DFT results

Q: What does RPBE-D3//r²SCAN+rVV10 give for acetic acid adsorbed on bare AlN(10-10) (coverage 1.08 per nm², reacted: split into C2H3O2 (on Al) and H (on N), 1 O-H bond opened) (remark: not checked against measurements; other products may be lower)?
A: The reactive adsorption energy E_ads vs. gas-phase adsorbate (more negative = stronger binding) is -4.19 eV.